When Ge5B2O9Te4 [P1, #1] is calculated with DFT (PBE), the net magnetic moment μ is 0.00 μB/atom.

We ran r2SCAN+U on MoFe4Ba3O12 [C2, #5] and found that its D_calc is 4.59 g cm⁻³.

We ran r2SCAN+rVV10 on IrNaCs2F6 [R-3m, #166] and found that its formation energy per atom is -2.58 eV per atom.

We ran DFT (PBE) on NaLiB2F8 [F-43m, #216] and found that its volume per atom is 12.0 Å3/atom.

When SnZr2SrS6 [P21/m, #11] is calculated with HSE06 with spin-orbit coupling, the computed band gap E_g is 1.60 eV.

We ran r2SCAN+U on VMnO3 [Cc, #9] and found that its saturation magnetic polarisation J_s is 0.00 T and its energy of the lowest non-ferromagnetic order relative to the ferromagnetic state is -7.6 meV per magnetic atom.

We ran r2SCAN+U on MnNb3O6 [C2/m] and found that its formation energy per atom is -2.62 eV per atom.

When FeCo2Pd [Fm-3m] is calculated with r2SCAN meta-GGA, the net magnetic moment μ is 1.77 μB/atom.

When NiNpB4 [I4/mmm, #139] is calculated with r2SCAN meta-GGA, the D_calc is 9.30 g cm⁻³, the signed distance to the hull of all other phases (positive above) is 387 meV/atom, the cohesive energy E_c is 5.80 eV per atom and the electronic DOS g(E_F) is 0.50 per eV per atom.

When Tl3CsF4 [R3m, #160] is calculated with HSE06 hybrid DFT, the computed band gap E_g is 3.68 eV.

When Ce3InP [Pm-3m] is calculated with DFT (PBE), the computed band gap E_g is 0.00 eV.

When SrLi6ON2 [R-3m, #166] is calculated with r2SCAN meta-GGA, the net magnetic moment μ is 0.00 μB/atom.

When Ru2Sr3O7F2 [P2/c, #13] is calculated with r2SCAN meta-GGA, the maximum local moment m_max is 1.30 μB, the saturation magnetic polarisation J_s is 0.00 T and the energy of the lowest non-ferromagnetic order relative to the ferromagnetic state is -69 meV per magnetic atom.

When MnNaH3 [P4/mmm, #123] is calculated with r2SCANh, the D_calc is 2.56 g cm⁻³.

We ran r2SCAN+rVV10, harmonic on FrSrSb [P4/nmm] and found that its r2SCAN frequency of the lowest optical mode at Γ (negative values denote imaginary frequencies) is 31 1/cm, its frequency of the top phonon branch at Γ at the r2SCAN level, ignoring LO-TO splitting is 140 1/cm, its lowest cell-doubling phonon frequency (r2SCAN, negative if imaginary) is 13 1/cm, its frequency of the most unstable phonon mode from r2SCAN (negative, or 0 if all modes are stable) is 0 1/cm, its highest r2SCAN phonon frequency is 154 1/cm and its ⟨ω_ph⟩ (r2SCAN) is 75 1/cm.

When Li5Lu5Mg2O12 [I-4m2] is calculated with r2SCANh, the volume per atom is 11.3 Å3/atom.